Simulation summary

DFT-PBE run on NaLiTaNbO6 [R3], -1% biaxial strain in the (10-10) plane finished: volume = 11.5 Å³ per atom